Formula, Space group, System, Functional, Remark, Result
"Ge(111), with one H on each top Ge atom", -, "ordered monolayer of the alkene C12H7F17 (Ge-H* + R-CH=CH2 → Ge-CH2CH2R*, R = 1H,1H,2H,2H-perfluorodecyl)", optB88-vdW on rev-vdW-DF2 geometries, this kind of calculation missed its lab check, "most favourable monolayer density in terms of energy per molecule (of 2.41, 2.89 and 3.61) 3.61 molecules/nm²"
rutile (TiO₂), -, "complex of substitutional aluminum on the titanium site and substitutional fluorine on the oxygen site (AlTi–FO), charge 0, atom: F with 1 Al at 1.91 Å, 2 Ti at 2.16 to 2.18 Å and 1 O at 2.47 Å, part of the defect", DFT-r2SCAN, -, ground-state Bader charge of F -0.84 e
amorphous ternary oxide containing gallium and zinc in a mole ratio of 2 to 1, -, "Ga atom (bonded to 4 O; 2.76 Å from the defect) at an O vacancy (charge 0; the missing O was bonded to 2 Ga and 1 Zn; nearest metals Zn at 1.3 Å, Ga at 1.6 Å, Ga at 2.8 Å, Ga at 3.2 Å and Ga at 3.5 Å)", LAK on r²SCAN geometries, such values missed their lab check; a learned potential made the glass; includes a lasting rearrangement of the glass, C_Q(⁷¹Ga) 20.0 MHz
"Al(CH₃)₃ adsorbed on (111)-oriented, Al/Sc-terminated Al₃Sc after prior adsorption of 5.2 I atoms per nm²", -, periodic surface cell of 1.16 square nanometres, rev-vdW-DF2, -, net Bader charge of the adsorbate -0.07 e; work-function difference between the surface with and without the adsorbate 0.10 eV; harmonic ν_max of the adsorbate 3013 cm⁻¹
gaseous LaH(NEtMe)2, -, name: bis(ethylmethylamido)hydridolanthanum, G0W0@ωB97X-D3(BJ)//ωB97X-D3(BJ), not checked against measurements, "ionisation energy of occupied level 13, counted from the highest, degenerate levels grouped 15.3 eV; ionisation energy of occupied level 14, counted from the highest, degenerate levels grouped 15.7 eV; ionisation energy of occupied level 15, counted from the highest, degenerate levels grouped 18.8 eV; ionisation energy of occupied level 16, counted from the highest, degenerate levels grouped 18.9 eV; ionisation energy of occupied level 17, counted from the highest, degenerate levels grouped 21.2 eV; ionisation energy of occupied level 18, counted from the highest, degenerate levels grouped 23.6 eV"
Rh, Fm3̄m, "(111) cleavage with Mo replacing Rh atoms at the fracture plane, 4.0 Mo atoms/nm² (1 per 4 primitive surface cells), charge-neutral supercell, cleaved between atomic layers 2.19 Å apart", PBEsol on rescaled r²SCAN geometries, not checked against measurements; may be of another magnetic state, relaxed cleavage energy (sum over both faces) 5.17 J m⁻²
ZrSiO₄, I4₁/amd, "complex of substitutional fluorine on the oxygen site and substitutional nitrogen on the oxygen site (FO–NO), charge +1, spin 1/2, about Cs symmetry, nucleus: F with 1 Si at 1.66 Å and 2 Zr at 2.34 to 2.61 Å, part of the defect, 2.61 Å from the atom with the most spin", DFT-HSE06, in a test radical the isotropic part was over 25% off the all-electron value, ¹⁹F isotropic hfc constant -12.1 MHz; ¹⁹F axial hyperfine parameter (A∥ − a_iso)/2 2.29 MHz
NiCp(NO) adsorbed on Al/Ni-terminated NiAl(110) precovered with 2.1 CH3CH(CH2)CH3 per nm², -, periodic surface cell of 0.94 square nanometres, rev-vdW-DF2, this method missed its lab check on clean surfaces, ΔE_ads (negative for stable adsorption) -2.31 eV; shift in adsorption energy vs. the clean surface (positive if weaker) -0.21 eV